First-principles data

gold(111) surface, 4.7 Å thick layer by rSCAN -> density of states N(E) averaged over approximately EF ± 0.2 eV 0.272 states/eV per atom
ordered W₀.₅Mo₀.₅(100) surface (space group #12), 4.4 Å thick layer by r²SCAN+SOC -> density of states N(E) averaged over approximately EF ± 0.2 eV 0.957 states/eV per atom
AlCu(11-20) surface (space group #166), 6.9 Å thick layer by DFT (LDA) (remark: doubtful) -> density of states N(E) averaged over approximately EF ± 0.2 eV 0.336 states/eV per atom
RuCoGeSi (space group #4) by DFT (LDA) -> density of states N(E) averaged over approximately EF ± 0.2 eV 0.848 states/eV per atom, largest on-site spin moment 0.000 μ_B
iron(001) surface (space group #225), 18.7 Å thick layer by DFT (LDA) (remark: doubtful) -> density of states N(E) averaged over approximately EF ± 0.2 eV 1.776 states/eV per atom
MoN (space group P63/mmc), (10-10) surface, 9.8 Å film by DFT-r2SCAN -> density of states N(E) averaged over approximately EF ± 0.2 eV 0.478 states/eV per atom
SrAuSi3 (space group I4mm), (100) surface, 6.6 Å film by r²SCAN+D3(BJ) -> density of states N(E) averaged over approximately EF ± 0.2 eV 0.451 states/eV per atom
MoRuNi(100) surface (space group #12), 9.3 Å thick layer by WC -> density of states N(E) averaged over approximately EF ± 0.2 eV 1.039 states/eV per atom
dhcp cobalt by DFT-r2SCAN -> density of states N(E) averaged over approximately EF ± 0.2 eV 0.701 states/eV per atom, average electron speed at the Fermi level 3.944 10⁵ m/s, spin polarisation in the vicinity of the Fermi level -63.33 %, largest on-site spin moment 1.866 μ_B [experiment: Co (phase not stated): ordered moment 1.71 μB (for Co, spin moment, 3d plus 4s, neutron diffraction)]
ordered Hf₀.₅Zr₀.₅C(10-10) surface (space group #166), 4.7 Å thick layer by DFT-PBE -> density of states N(E) averaged over approximately EF ± 0.2 eV 0.841 states/eV per atom
Ta₂WSi₆ (space group #21) by DFT-PBE -> density of states N(E) averaged over approximately EF ± 0.2 eV 0.284 states/eV per atom
silver subfluoride (Ag₂F) (space group #164), (11-20) face, 5.9 Å thick layer by DFT-PBEsol -> density of states N(E) averaged over approximately EF ± 0.2 eV 0.136 states/eV per atom